According to rev-vdW-DF2, the band of the antisymmetric deformation of CH3 bonded to N (mixed with the umbrella of CH3 bonded to N; 17 modes per cell) at the reacting site after the step Hf(NMe2)4 → Hf(NMe2)3* + NMe2* on bare AlN(10-10) (0.9 nm² cell) (remark: the product may have lower forms) has a harmonic wavenumber (intensity-weighted mean) of 1433 cm-1.
According to PBEsol at r2SCAN's lattice, a phosphorus self-interstitial in zinc-blende indium(III) phosphide (charge -1, C2 symmetry, local vibrational mode: the 2nd highest of 4 found about its light atoms) (remark: may depend on the cell's size and k-points) has a harmonic wavenumber of 369 cm-1.